First-principles data

We ran r²SCAN+rVV10 on In2NpBr4F2 (C2/m) and found that its net magnetic moment μ is 0.33 μB/atom.
When SrFe2P2 (I4/mmm) is calculated with DFT (r2SCAN), the net magnetic moment μ is 0.00 μB/atom.
We ran DFT (r2SCAN) on Ag6BiF12 (P-1) and found that its net magnetic moment μ is 0.00 μB/atom.
We ran r²SCAN+U on La16Ni8O33 (I-4) and found that its net magnetic moment μ is 0.25 μB/atom.
When LiBa2OsO6 (Fm-3m) is calculated with DFT (r2SCAN), the net magnetic moment μ is 0.10 μB/atom.
When OsBr2Cl6 (P21/c) is calculated with r²SCAN+rVV10, the net magnetic moment μ is 0.00 μB/atom.
We ran DFT (r2SCAN) on Cu2IrO5 (C2/c) and found that its net magnetic moment μ is 0.00 μB/atom.
When KSbO3-type La3Ir3O11 is calculated with DFT (r2SCAN), the net magnetic moment μ is 0.03 μB/atom.
When V4Ni2N (Fd-3m) is calculated with DFT (r2SCAN), the net magnetic moment μ is 0.00 μB/atom.
We ran DFT (r2SCAN) on La2MgRhO6 (P21/c) and found that its net magnetic moment μ is 0.10 μB/atom.
In experiments on Eu2In (Pnma), the saturation moment per atom is 4.8 μB (Co2Si type, 5 K). We ran DFT (r2SCAN) on Eu2In (Pnma) and found that its net magnetic moment μ is 0.00 μB/atom.
When Mn3(PO4)2 (P21/c) is calculated with r²SCAN+U, the net magnetic moment μ is 0.38 μB/atom.